CsBa7Sc4Nb4O24 in P-43m
functional: r2SCAN meta-GGA
formation energy: -3.28 eV/atom

zinc molybdenum oxide (Zn<sub>3</sub>MoO<sub>6</sub>) in P-42<sub>1</sub>m, No. 113
functional: r2SCAN+rVV10
formation energy: -1.81 eV/atom